trigonal HgNPSi in No. 156 | PBE | formation energy per atom: 0.16 eV atom⁻¹
orthorhombic tin sulfide (SnS) in No. 44, -1.2% (010) biaxial strain | optB88-vdW | Γ-point frequency of the computational cell's topmost phonon branch: 101.7 1/cm | elastic strain energy: 3.454 meV atom⁻¹ | average in-plane normal stress (+ tensile, − compressive): -1.829 GPa
orthorhombic intermetallic Fe2CoPt2Cu3 in No. 25 | PBE | magnetization M: 1.04 μ_B/atom
rhombohedral magnesium iron oxide (MgFeO2) in No. 166 | PBE | electronic DOS in a window of about ±0.2 eV centered on the Fermi energy: 0.448 states/eV per atom | mean Fermi speed: 1.932 10⁵ m/s | spin polarization ratio near the Fermi energy: -100 % | maximum site-projected spin moment: 3.560 μB
Sn2CGe in P3m1 | PBEsol | V/N: 20.1 Å^3/atom
tetragonal gallium aluminum phosphide (Ga2AlP3) in No. 119 | r²SCAN (remark: doubtful) | m_e*: 0.37 m_e
cubic GaN4Sb3 in No. 215 | PBEsol | electronic DOS in a window of about ±0.2 eV centered on the Fermi energy: 0.437 states/eV per atom
trigonal Nb3S7SeW in No. 156, +0.5% (0001) biaxial strain | GFN1-xTB (tight binding) | electronic DOS in a window of about ±0.4 eV centered on the Fermi energy: 0.761 states/eV per atom | elastic strain energy: 0.489 meV atom⁻¹ | average in-plane normal stress (+ tensile, − compressive): 0.740 GPa